First-principles data

* Ta11Cr [Cmmm], +2.4% biaxial strain in the (001) plane, other dimensions held: r2SCAN (remark: doubtful) strain-induced change in total energy 25.86 meV/atom